| formula | space group | system | theory | remark | result |
|---|---|---|---|---|---|
| α-quartz SiO2(10-10) bearing 7.6 vicinal Si-OH per nm² | - | C atom (in C5H16NSi, which has no bond to the surface; bonded to 3 H and Si; C-Si 1.86 Å) of reacted SiMe3(NMe2) (turned into C5H16NSi (with H from the slab, with no bond to the surface)), coverage 0.76 per nm² | HSE06 ΔSCF on r²SCAN+rVV10 geometries | its lab check passed, but had no case like this; other products may be lower | core-level C 1s binding energy (from the vacuum level of the adsorbate-free surface, calibrated to one measured line) 291.05 eV |
| N_Si close to the SiO2–Si(001) interface | - | 1.4 Å into the Si from interface 2, at a site bonded to 4 Si | TASK | one site in one model; the same calculation in HSE06 missed its lab check | transition level above valence band of Si (0/-1) 0.83 eV |
| Zn(C2H5)2 + H2O2 → Zn(C2H5)(OOH) + C2H6 (gas-phase protonolysis) | - | - | transition-state theory with Eckart tunneling on PW6B95-D3(BJ)//ωB97X-D3(BJ) | the same calculation in ωB97M-V missed its lab check on rates | log10 of the rate constant in cm³ molecule⁻¹ s⁻¹ (100 °C, high-pressure limit) -21.8; log10 of the rate constant in cm³ molecule⁻¹ s⁻¹ (200 °C, high-pressure limit) -20.3; log10 of the rate constant in cm³ molecule⁻¹ s⁻¹ (300 °C, high-pressure limit) -19.3; log10 of the rate constant in cm³ molecule⁻¹ s⁻¹ (400 °C, high-pressure limit) -18.5 |
| monoclinic ZrO2 | - | complex formed by a niobium-on-zirconium substitution and a strontium-on-zirconium substitution (Nb_{Zr}–Sr_{Zr}), charge -2, spin 1/2, about C1 symmetry, nucleus: Zr with 7 O at 1.99 to 2.31 Å, 3.92 Å from the atom with the most spin | r²SCAN on HSE06 geometries | - | net spin on the atom (in its Voronoi cell) 0.028 electrons |
| reaction Ti(CH3)Cl3* → TiCl3* + CH3* on Al-terminated γ-TiAl(110) precovered with 6.6 C2H5 per nm² | - | 1.37 nm² cell | r²SCAN+rVV10//rev-vdW-DF2 | the same calculation in rev-vdW-DF2 missed its lab check on clean surfaces' barriers; the barrier may be far too high, as the path may not begin at the reactant's lowest pose; the surface itself rearranges; the energy of spin polarization is rev-vdW-DF2's; the layer rearranges into a higher form than its reference, and a lower one may exist; may include a further rebuilding of the surface; the slab's lower magnetic state isn't used | energy of the transition state relative to the gas-phase reactant 2.43 eV |
| bare C54-TiSi2(001) | - | surface Ti atom (bonded to 8 Si, and to N of the adsorbate; 0.2 Å above the adsorbate-free surface's top heavy atom; one of 2 alike) beside intact adsorbed Hf(NEtMe)4, coverage 0.64 per nm² | PBEsol ΔSCF on r²SCAN+rVV10 geometries | its lab check passed, but had no case like this; the thin slab distorts; the surface is metastable, as it has a lower form; its calibration, in a metal, may not carry over | core-level Ti 2p3/2 binding energy (from the Fermi level, calibrated to one measured line) 454.13 eV |
| OH/H-terminated GaN(10-10) (one OH per surface Ga, one H per surface N) | - | etch step *NH + HF(g) → F (on 1 Ga) + *NH-H (HF splitting its H-F bond), 0.99 nm² cell | HSE06-D3(BJ)//r²SCAN+rVV10 | - | computed gap of the thin slab with its surface states (before the step) 3.84 eV; highest occupied level of the slab (before the step, relative to vacuum) -7.14 eV; lowest unoccupied level of the slab (before the step, relative to vacuum) -3.30 eV; computed gap of the thin slab with its surface states (at the transition state) 3.85 eV; computed gap of the thin slab with its surface states (with the products adsorbed) 3.85 eV |
| 2H-MoS2 (space group P63/mmc) with Si replacing 2.08% of the S atoms (7.7×10²⁰ cm⁻³) | - | bulk layered crystal, periodic array of neutral dopants, at the undoped r2SCAN+rVV10 lattice, no spin-orbit coupling | HSE06 on r²SCAN+rVV10 geometries | not checked against measurements | computed band gap of the undoped host 1.489 eV; computed gap between the doped cell's filled and empty bands (at the sampled k-points) 0.650 eV |
| corundum (Al2O3) | - | complex formed by an yttrium-on-aluminum substitution and a hydrogen interstitial defect (Y_{Al}–H_{i}), in its lowest form at each charge | DD-r²SCAN | not checked against measurements | transition level above valence band (+1/-1) 6.39 eV; pressure coefficient of the transition level's height above the valence band (+1/-1) 8 meV/GPa; pressure coefficient of the transition level's depth below the conduction band (+1/-1) 43 meV/GPa |
| Ga-Lu co-doped wurtzite AlN with 8.33% Ga and 8.33% Lu on the cation sites | - | stress-free, one quasi-random Al40Ga4Lu4N48 cell | r²SCAN+rVV10 | - | mean internal parameter u 0.3826 |
| AlAs | F-43m | under a constant hydrostatic pressure of 8 GPa, in tension along [100], other stresses relaxed, stress and strain counted from the hydrostatic state | HSE06 on r²SCAN geometries | past the first instability in r2SCAN; on a coarse k-mesh that may miss the band edges | band gap (at r2SCAN's highest stress) 0.00 eV |
| OH-terminated anatase TiO2(001) with 4.7 terminal OH groups per nm² | - | reaction O-Ti(OMe)3* + H2O → O-Ti(OH)(OMe)2* + MeOH (co-reactant's ligand exchange; following O-H* + Ti(OMe)4 → O-Ti(OMe)3* + MeOH; the grafted Ti is bonded to one O and one OH of the surface), 1.28 nm² cell | rev-vdW-DF2//r²SCAN+rVV10 | r2SCAN+rVV10 missed its lab check on barriers; a higher saddle may lie on the way; the barrier may be largely the molecule's release from another site; the saddle covers only a later part of the step | activation barrier (from the adsorbed state) 0.70 eV; transition-state energy (relative to the separated reactants) 0.05 eV; overall barrier (largest rise from any state to a later one, desorption included) 1.15 eV |
| amorphous In-Ga-O with In:Ga = 2:1 | - | O atom (neighbours Ga at 1.86 Å (which has 4 O), In at 2.25 Å (5 O), In at 2.35 Å (6 O), In at 2.41 Å (6 O); 2.4 Å from the defect) at an O vacancy (charge 0; the missing O was bonded to 1 In and 2 Ga; nearest metals Ga at 1.7 Å, Ga at 2.0 Å, In at 2.4 Å, In at 2.9 Å and Ga at 3.7 Å) | DFT (r2SCAN) | not checked against measurements; a learned potential made the glass; it may ionize in a larger cell; with the core hole its sign may differ | initial-state O 1s binding-energy shift (relative to its element's mean in the defect-free film) 0.43 eV; initial-state O 1s binding-energy shift (relative to the same atom without the defect) 0.49 eV |
| loss of one H atom from adsorbed CHCHCH to the surface, forming CHCHC* and H*, on Si-terminated Mo5Si3(110) | - | - | harmonic transition-state theory on RPBE//rev-vdW-DF2 | the barrier may be too low, as DFT didn't follow the whole path; the barrier may be far too high, as the path may not begin at the reactant's lowest pose | log10 of the forward rate constant in s⁻¹ (200 °C) 2.6; log10 of the forward rate constant in s⁻¹ (300 °C) 4.5; log10 of the forward rate constant in s⁻¹ (400 °C) 5.8; log10 of the backward rate constant in s⁻¹ (300 °C, per site at unit coverages) 5.4 |
| single Bi adatom on uncoated AlN(10-10) | - | - | transition-state theory on PBEsol with r²SCAN+rVV10's prefactor | the same calculation in r2SCAN+rVV10 missed its lab check on barriers | rate per path of hopping in the second easiest direction (25 °C) 1.1e-12 s⁻¹; rate per path of hopping in the second easiest direction (100 °C) 1.2e-07 s⁻¹; rate per path of hopping in the second easiest direction (250 °C) 0.059 s⁻¹; rate per path of hopping in the second easiest direction (400 °C) 86 s⁻¹ |
| NH2NH adsorbed on Mo(110) precovered with 1.1 PhMe per nm² | - | 1.75 nm² cell | optB88-vdW//rev-vdW-DF2 | the same calculation in rev-vdW-DF2 missed its lab check on clean surfaces | formation energy (against NH3(g) and H2(g)) -0.27 eV |